[DFT-r2SCAN] MgRhF₆ in R3̄: average Mg Bader charge = 1.81 e, average Rh Bader charge = 2.08 e, average F Bader charge = -0.65 e